Computed values

An O atom (in C7H9O2Si; bonded to H and Si; accepting an H bond from O) of the adsorbed product of the step O-SiPh(OMe)2* + H2O → O-SiPh(OH)(OMe)* + MeOH (earlier: SiPh(OMe)3 binds at O-H and loses OMe as MeOH) on SiO₂ (amorphous, 4.1 surface OH per nm²) (coverage 0.69 per nm²) was studied in r2SCAN on r2SCAN+rVV10 geometries (remark: one small patch, and a learned potential made the glass; the surface is metastable, as it has a lower form; the product may have lower forms), where its O Bader charge (ground state) equals -1.47 e, its O Bader charge (core-hole state, incl. hole charge) equals -0.85 e and its Bader electron gain ΔN of the adsorbate in response to core ionization (overestimates the transferred charge) equals 0.09.
Within r2SCAN on r2SCAN+rVV10 geometries, an O atom (bonded to C, and to Hf of the surface) of intact adsorbed acetylacetone (enol) on fluorinated monoclinic HfO2(-111), with 18.3 F per nm² (coverage 0.76 per nm²) (remark: the surface is metastable, as it has a lower form; a bond of the surface opens) is found to have an O Bader charge (ground state) of -1.21 e, an O Bader charge (core-hole state, incl. hole charge) of -0.71 e and a Bader electron gain ΔN of the adsorbate in response to core ionization (overestimates the transferred charge) of 0.22.
Within r2SCAN on r2SCAN+rVV10 geometries, a surface O atom (bonded to H and 2 Al, and to Al of the adsorbate; donating 2 H bonds to O; 0.2 Å above the adsorbate-free surface's top heavy atom) beside intact adsorbed AlMe2F on (0001)-oriented α-Al₂O₃ with its surface hydroxylated to 15.3 bridging OH per nm² (coverage 0.73 per nm²) is found to have an O Bader charge (ground state) of -1.58 e and an O Bader charge (core-hole state, incl. hole charge) of -0.99 e.